An O atom (bonded to 1 In, 1 Ga and 2 Zn; to 2 Ga and 3 Zn without the defect; 2.97 Å from the defect) at interstitial H (charge +1; as a hydroxyl; nearest metals In at 2.5 Å, Zn at 2.6 Å, In at 2.6 Å, Zn at 2.7 Å and Ga at 2.9 Å) in amorphous InGaZnO4 of low density (5.53 g/cm³) was studied in HSE06 on r2SCAN geometries (remark: such values missed their lab check; a learned potential made the glass; includes a lasting rearrangement of the glass), where its nuclear quadrupole coupling constant C_Q of ¹⁷O equals -3.38 MHz.

Re at a substitutional site in c-silicon (global-minimum configuration found for each charge state) was studied in DD-r2SCAN, where its Ω$_{rel}$ at q = 0 equals 1.9 Å^3, its lowest (most negative or least positive) strain derivative of the formation energy among defect orientations, (001) biaxial tension, q = 0 equals -24 meV/%, its upper bound over defect orientations of the formation energy change per unit tensile biaxial strain in the (001) plane, defect charge 0 equals 3 meV/%, its rate of change of the formation energy with uniaxial-stress tensile strain along [110], q = 0, lowest value over orientations equals -11 meV/% and its maximum ∂E$_{form}$/∂ε over orientations, uniaxial tension along [110] with lateral relaxation, charge state 0 equals 1 meV/%.

Within detailed balance with unit sticking on r2SCAN+rVV10//rev-vdW-DF2, CH$_3$ adsorbed on the Co/Si-terminated CoSi(100) surface (remark: the same calculation in rev-vdW-DF2 missed its lab check on binding energies; the slab's lower magnetic state isn't used) is found to have a lg(k$_{des}$/s⁻¹) at T = 200 °C of -6.4, a lg(k$_{des}$/s⁻¹) at T = 300 °C of -2.4 and a lg(k$_{des}$/s⁻¹) at T = 400 °C of 0.4.

gaseous (COF)2 (name: oxalyl fluoride) was studied in binary-encounter-Bethe (BEB) theory on Hartree-Fock orbitals with an ωB97M-V threshold (remark: not checked against measurements), where its electron-impact ionization rate constant (Maxwellian EEDF, T$_e$ = 2 eV) equals 2e-17 m³/s, its electron-impact ionization rate constant (Maxwellian EEDF, T$_e$ = 3 eV) equals 2.8e-16 m³/s, its electron-impact ionization rate constant (Maxwellian EEDF, T$_e$ = 5 eV) equals 3.1e-15 m³/s and its electron-impact ionization rate constant (Maxwellian EEDF, T$_e$ = 10 eV) equals 2.6e-14 m³/s.

The reaction Ru(EtCp)* + H2 → RuH(EtCp)* + H* (with that H on an atom that held the fragment) on methylated amorphous SiO2 (a model of SiOCH), with 2.8 Si-CH3 and 1.4 OH per nm², carrying the product of O-H* + Ru(EtCp)2 → O-Ru(EtCp)* + EtCpH (1.45 nm² cell) was studied in r2SCAN+rVV10 (remark: one patch of a glass that a learned potential made; the precursor's own reaction is doubtful; the slab may have a lower form), where its q$_{Bader}$ of the reacting O atom at the transition state equals -1.46 e and its q$_{Bader}$ of the reacting Ru atom at the transition state equals 0.69 e.

a free-standing (111) film of 4 cation layers cut from monoclinic (P21/c) HfO2 (bare) was studied in PBEsol on r2SCAN+rVV10 geometries (remark: not checked against measurements), where its surface formation energy (mean of both faces) equals 1.41 J/m^2, its ΔE vs. bulk monoclinic (P21/c) equals 532.8 meV per cation and its unsigned vacuum potential jump ΔV$_{vac}$ between opposite faces equals 0.00 eV.

Within HSE06, a Si dangling bond bonded to two C atoms and one N atom near the interface between nitrided SiO2 and 4H-SiC(11-20) (0.6 Å into the 4H-SiC from interface 1, total charge 0, reaction: Si-H + NH3 → Si-NH2 + H2) (remark: one path at one site in one model; a lower spin state wasn't relaxed; not checked against measurements) is found to have a ΔE‡ (forward) of 3.73 eV and a reverse reaction barrier of 4.37 eV.

Within CCSD(T)//ωB97X-D3(BJ), the gas-phase ion-pair formation e⁻ + Rh(CO)(N2) → Rh(N2)⁻ + CO⁺ + e⁻ (remark: not checked against measurements; some of this molecule's thresholds have a large triples correction) is found to have a 0 K thermochemical threshold energy of 15.01 eV.

An N atom (in C6H6N; bonded to H and C, and to 2 Al of the surface; donating 2 H bonds to O) of the adsorbed product of the step OH* + aniline → NHPh* + H2O on hydroxylated α-Al$_2$O$_3$(0001) (15.3 bridging OH/nm²) (adsorbed at an areal density of 0.73/nm²) was studied in r2SCAN on r2SCAN+rVV10 geometries (remark: the product may have lower forms), where its N Bader charge (ground state) equals -1.58 e, its q$_{Bader}$(N) with the core hole (hole charge included) equals -1.40 e and its core-hole-induced increase in the adsorbate's Bader electron count (overestimates CT) equals 0.18.

Within harmonic transition-state theory on optB88-vdW//rev-vdW-DF2, the reaction Al(MeCp)I2* → AlI2* + (MeCp)* on Al/Sc-terminated Al3Sc(111) (remark: the same calculation in rev-vdW-DF2 missed its lab check on barriers) is found to have a log10(k$_f$/s⁻¹) at 200 °C of 10.3, a log10(k$_f$/s⁻¹) at 300 °C of 10.6, a log10(k$_f$/s⁻¹) at 400 °C of 10.9, a log10 k$_b$ (s⁻¹ per site, unit coverages) at 300 °C of 8.3 and a log10 of the reactive sticking probability at 300 °C of 0.0.

Al at the Σ11 [1$\bar{1}$0] symmetric tilt grain boundary with (113) boundary plane in fcc Ir (on Ir sites, solute coverage 2.72 atoms/nm²) was studied in r2SCAN + Landauer transport (remark: this method missed its lab check on pure metals' clean boundaries; may not be converged), where its segregation-induced change in GB specific resistance equals 0.193 fΩ m², its area-normalized resistance equals 0.477 fΩ m², its average reflection probability R equals 49.3 % and its G/A (Landauer) equals 1.033 ×10¹⁵ S/m².

indium-vacancy–hydrogen complex near the interface of an amorphous HfO$_2$ film on amorphous In$_3$GaZn$_2$O$_8$ (3.2 Å into the a-In$_3$GaZn$_2$O$_8$ from interface 1) was studied in TASK (remark: one site in one model; a metastable level in HSE06; the glass itself may hold the carrier; the same calculation in HSE06 missed its lab check), where its 0/-1 CTL referenced to the VBM of amorphous In$_3$GaZn$_2$O$_8$ equals 0.52 eV and its -1/-2 CTL referenced to the VBM of amorphous In$_3$GaZn$_2$O$_8$ equals 0.17 eV.

Within HSE06, As on N's site in wurtzite AlN (P63mc) (neutral) is found to have an on-site force constant of As along the softest direction of 22.3 eV/Å², an on-site force constant of As along the intermediate principal axis of 23.1 eV/Å² and an on-site force constant of As along the stiffest direction of 23.1 eV/Å².

An O vacancy (charge +1; the missing O was bonded to 1 In, 2 Ga and 1 Zn; nearest metals Ga at 1.8 Å, In at 2.4 Å, Ga at 2.4 Å, Zn at 2.4 Å and Ga at 3.5 Å) in a-InGaZnO (In:Ga:Zn = 1:2:1) was studied in r2SCAN (remark: not checked against measurements; a learned potential made the glass; this form is never the stable one in HSE06), where its square root of the second central moment of the full EPR spectrum due to In, Ga and H hyperfine interactions equals 84.1 mT, its standard deviation σ of the entire In, Ga and H hyperfine pattern in ESR after removing the nucleus with the largest contribution equals 14.2 mT and its spin participation ratio (as a fraction of a cell of about 170 atoms) equals 0.034.

Within RPBE//rev-vdW-DF2, *MoOF → *MoF + *O over Mo(321) (remark: this method puts whole depositions too far uphill) is found to have a reaction energy relative to isolated adsorbed species, without coadsorbate interactions of -0.25 eV.

Within r2SCAN+rVV10, the reaction [C6H5N]H* + MoO2Cl2 → [C6H5N]MoO2Cl* + HCl at a full inhibitor layer of aniline (bound by aniline → C6H6N* + ½ H2; 2.0 per nm²) on clean Co(0001) (lateral cell area: 1.47 nm²) (remark: not checked against measurements; the separated products may be too high) is found to have a ΔE$_{rxn}$ (separated reactants → separated products) of -1.92 eV.

the reaction Ni(tmeda)Cl2* + H* → Ni(tmeda)Cl* + HCl* on Ni-terminated δ-Ni2Si(100) (axes b < a < c) (tmeda: tetramethylethylenediamine) was studied in harmonic transition-state theory on rev-vdW-DF2 (remark: this method missed its lab check on barriers; only an estimate, as no saddle converged), where its 200 °C forward rate constant per site at unit coverages, log10(k/s⁻¹) equals 4.1, its 300 °C forward rate constant per site at unit coverages, log10(k/s⁻¹) equals 6.0, its 400 °C forward rate constant per site at unit coverages, log10(k/s⁻¹) equals 7.3 and its log10 k$_b$ (s⁻¹ per site, unit coverages) at 300 °C equals 1.7.

Within r2SCAN, an O dangling bond (backed by one Si) with added H near the interface of SiO2 on Si(001) (model 3) (5.4 Å into the amorphous SiO2 from interface 1) (remark: one site in one model; a lower structure may be missing; the same calculation in HSE06 missed its lab check) is found to have a binding energy (positive if bound) relative to interstitial H 5.4 Å into the amorphous SiO2 (Fermi level at the VBM of Si) of 3.50 eV, a binding energy (positive if bound) relative to interstitial H 5.4 Å into the amorphous SiO2 (Fermi level at mid-gap of Si) of 3.50 eV and a binding energy (positive if bound) relative to interstitial H 5.4 Å into the amorphous SiO2 (Fermi level at the CBM of Si) of 3.50 eV.

Within r2SCAN, a Ga atom (bonded to 4 O; 3.99 Å from the defect) at an O vacancy holding one H (charge +1; as H on metal; the missing O was bonded to 2 In and 1 Ga; nearest metals In at 2.1 Å, In at 2.1 Å, Ga at 2.8 Å, Zn at 3.7 Å and Ga at 3.9 Å) in amorphous In-Ga-Zn oxide (In:Ga:Zn = 2:1:1) (remark: not checked against measurements; a learned potential made the glass; includes a lasting rearrangement of the glass; without the cell's charged background, about 0.2 eV higher per unit of positive charge; with the core hole its sign may differ) is found to have an initial-state Ga 1s core-level shift (CLS) from the mean Ga binding energy in the defect-free film of 0.13 eV and an initial-state Ga 1s core-level binding energy shift relative to the same atom in the defect-free structure of 0.00 eV.

The (111) surface of NiSi (Pnma) (outer planes as cut: Ni/Ni/Si/Ni at depths of 0.0/0.3/1.0/1.2 Å, axes: 5.2 × 3.4 × 5.6 Å) was studied in RPBE//rev-vdW-DF2 (remark: not checked against measurements), where its work function φ equals 4.30 eV. In experiments on NiSi (Pnma), the work function is 4.84 eV (approximate value).

amorphous indium gallium zinc oxide (In:Ga:Zn = 1:1:4 in atomic ratio) with interstitial hydrogen (156-atom supercell, sample 4, E$_F$ at the CBM, referenced to ½H$_2$) was studied in HSE06 (relaxed in HSE06) (remark: a learned potential made the glass; not checked against measurements; includes a lasting rearrangement of the glass), where its ΔE$_f$ of OH adjacent to two trapped electrons at its lowest-energy site (q = -1) equals -0.86 eV.

Within r2SCAN, an O atom (bonded to 3 Ga at 1.83 to 1.97 Å) in amorphous indium gallium oxide with an atomic In:Ga ratio of 1:5 (non-defective cell, melt-quench realization 1) (remark: such values missed their lab check; a learned potential made the glass) is found to have a nuclear quadrupole coupling constant C_Q of ¹⁷O of 5.50 MHz and an electric-field-gradient (EFG) asymmetry η of 0.55.

Within HSE06, a vacancy of As in free-standing monolayer arsenene (buckled honeycomb) (remark: such sites, shapes and spins missed their lab check) is found to have a net spin magnetic moment (q = +1) of 0.0 Bohr magnetons, a net spin magnetic moment (q = 0) of 1 Bohr magnetons and a net spin magnetic moment (q = -1) of 2 Bohr magnetons.

Within rev-vdW-DF2//r2SCAN+rVV10, the reaction toluidine → C7H8N* + H* (by N-H scission; toluidine = p-toluidine) on clean Ru(0001) (lateral cell area: 1.01 nm²) (remark: r2SCAN+rVV10 missed its lab check on barriers) is found to have an E$_a$ from the adsorbed state of 0.92 eV and an E$_{TS}$ − E(separated reactants) of -2.22 eV.

An In atom (neighbours O at 2.03, 2.06, 2.10, 2.21 and 2.30 Å; nearest metal Ga at 3.13 Å; 2.44 Å from the defect) at an O vacancy (charge +1; the missing O was bonded to 3 In; nearest metals In at 2.1 Å, In at 2.4 Å, In at 3.2 Å, In at 3.3 Å and Ga at 3.5 Å) in amorphous In-Ga-Zn oxide (In:Ga:Zn = 3:2:1) was studied in HSE06 on r2SCAN geometries (remark: a learned potential made the glass; it may ionize in a larger cell; this form is never the stable one in HSE06), where its local s spin magnetization inside the PAW sphere equals 0.023 electrons, its atomic p spin population (PAW sphere) equals 0.009 electrons and its d-projected spin population within the atomic PAW sphere equals 0.004 electrons.

The recoil ejection of H from the surface of β-Si$_3$N$_4$(10$\bar{1}$0) with NH$_2$ and NH coverages of 4.5 and 4.5 nm⁻² (H recoil perpendicular to and away from the surface, outermost site, 1 H–N surface bond, cell area 1.32 nm², 0 K) was studied in r2SCAN molecular dynamics (remark: not checked against measurements; from the kinematics of one elastic head-on hit from behind, so not a sputtering threshold), where its lowest helium ion kinetic energy that can impart the threshold recoil equals 8.37 eV, its lowest neon ion kinetic energy that can impart the threshold recoil equals 29.7 eV, its lowest argon ion kinetic energy that can impart the threshold recoil equals 56.0 eV, its lowest krypton ion kinetic energy that can impart the threshold recoil equals 115 eV, its lowest xenon ion kinetic energy that can impart the threshold recoil equals 178 eV and its threshold incident electron energy E$_{th}$ for knock-on ejection equals 2.47 keV.

Within PBE0-D3(BJ) on r2SCAN+rVV10 geometries, the reaction Al-O + HF → Al-F + H-O of one molecule with one Al-O bond in a-Zr$_2$Al$_2$O$_7$ (for cleavage of an individual 1.74 Å Al–O bond chosen for a low-lying transition state, target Al bearing 4 O, departing O shared by 2 Al and 1 Zr at 115° and 129° to that bond) (remark: a learned potential made the glass) is found to have a calculated zone-centre energy gap of the cell prior to the molecule's arrival of 5.81 eV.

Within ωB97M(2)//PBE0-D3(BJ), the gas-phase reaction SnH2F2 → SnHF2 + H is found to have a reaction enthalpy for bond cleavage at 298 K of 307.4 kJ mol⁻¹.

Within HSE06 on r2SCAN+rVV10 geometries, the polar Pca2₁ phase of HfO$_2$ with 6.25 cat.% Si ((001) layer biaxially strained by +1%, one Hf$_{30}$Si$_2$O$_{64}$ quasirandom cell, no configurational averaging) (remark: not checked against measurements; the polar phase is strongly distorted) is found to have a calculated E$_{gap}$ (counting any defect levels) of 6.08 eV.

the gas-phase dissociative electron attachment e⁻ + COF2 → FCO + F⁻ was studied in ωB97M-V//ωB97X-D3(BJ) (remark: not checked against measurements), where its 0 K thermochemical threshold energy equals 1.92 eV.

Within r2SCAN on r2SCAN+rVV10 geometries, a Hf atom (in Cl2HHfO; bonded to O and 2 Cl, and to 3 O of the surface) of the adsorbed product of the step O-HfCl3* + H2O → O-HfCl2(OH)* + HCl (earlier: HfCl4 binds at O-H and loses Cl as HCl) on hydroxylated ($\bar{1}$11) surface of monoclinic ZrO$_2$ with 4.5 bridging OH groups per nm² (adsorbed at an areal density of 0.75/nm²) (remark: the product may have lower forms) is found to have a Hf Bader charge (ground state) of 2.52 e, a q$_{Bader}$(Hf) with the core hole (hole charge included) of 2.61 e and a core-hole-induced increase in the adsorbate's Bader electron count (overestimates CT) of 0.51.

heavily doped InAs (F-43m) with 3.7% substitution of In by Sn ([Sn] = 6.6×10²⁰ cm⁻³) (periodically arranged neutral impurities, cell dimensions from r2SCAN+rVV10 for the undoped crystal, no spin-orbit interaction) was studied in HSE06 on r2SCAN geometries (remark: this method missed its lab check; the sampled k-points may miss some valleys), where its optical band gap widening (undoped host, same electron concentration, jellium background) equals 1.487 eV, its optical effective mass for the same electron doping modelled by a uniform neutralising background instead of dopants equals 0.231 m₀ and its unscreened Drude plasma energy with the dopants replaced by jellium at the same free-electron density equals 1.98 eV.